Computed values

[r2SCAN] LaAgTiO4 (P4/nmm): number of electrons in occupied 3d states per Ti atom = 2.0, titanium 3d band centre (filled states only, valence band top at zero) = -3.51 eV, number of electrons in occupied 2p states per O atom = 4.9, oxygen 2p band centre (filled states only, valence band top at zero) = -2.30 eV
[r2SCAN] Sc5Sn4 (P6_3/mcm): number of electrons in occupied 3d states per Sc atom = 1.9, occupied Sc 3d band center relative to the Fermi level = -1.49 eV, number of electrons in occupied 5s states per Sn atom = 1.4, occupied Sn 5s band center relative to the Fermi level = -7.50 eV, number of electrons in occupied 5p states per Sn atom = 3.2, occupied Sn 5p band center relative to the Fermi level = -2.36 eV
[r2SCAN+rVV10] CsAuAsS3 (C2/m): number of electrons in occupied 5p states per Cs atom = 6.0, cesium 5p band centre (filled states only, valence band top at zero) = -7.14 eV, number of electrons in occupied 5d states per Au atom = 9.6, gold 5d band centre (filled states only, valence band top at zero) = -2.77 eV, number of electrons in occupied 4s states per As atom = 1.4, arsenic 4s band centre (filled states only, valence band top at zero) = -12.43 eV
[r2SCAN] SrRhO3 (I4/mcm): number of electrons in occupied 4d states per Rh atom = 7.0, occupied Rh 4d band center relative to the Fermi level = -3.67 eV, number of electrons in occupied 2p states per O atom = 5.0, occupied O 2p band center relative to the Fermi level = -3.46 eV
[r2SCAN] La8PtAg2 (C2/m): number of electrons in occupied 5d states per La atom = 2.3, occupied La 5d band center relative to the Fermi level = -1.26 eV, number of electrons in occupied 4f states per La atom = 0.1, occupied La 4f band center relative to the Fermi level = -1.15 eV, number of electrons in occupied 5d states per Pt atom = 8.9, occupied Pt 5d band center relative to the Fermi level = -3.52 eV
[r2SCAN] NbVW (Imma): number of electrons in occupied 4d states per Nb atom = 4.1, occupied Nb 4d band center relative to the Fermi level = -2.02 eV, number of electrons in occupied 3d states per V atom = 3.9, occupied V 3d band center relative to the Fermi level = -1.73 eV, number of electrons in occupied 5d states per W atom = 5.0, occupied W 5d band center relative to the Fermi level = -2.52 eV
[r2SCAN+rVV10] SrRhBi (P21/m): number of electrons in occupied 4d states per Rh atom = 8.6, occupied Rh 4d band center relative to the Fermi level = -2.10 eV, number of electrons in occupied 6s states per Bi atom = 1.8, occupied Bi 6s band center relative to the Fermi level = -11.03 eV, number of electrons in occupied 6p states per Bi atom = 3.9, occupied Bi 6p band center relative to the Fermi level = -2.53 eV
[r2SCAN] DyPt2Si (Pnma): number of electrons in occupied 5d states per Dy atom = 2.2, occupied Dy 5d band center relative to the Fermi level = -3.35 eV, number of electrons in occupied 5d states per Pt atom = 9.0, occupied Pt 5d band center relative to the Fermi level = -3.95 eV, number of electrons in occupied 3p states per Si atom = 2.9, occupied Si 3p band center relative to the Fermi level = -4.46 eV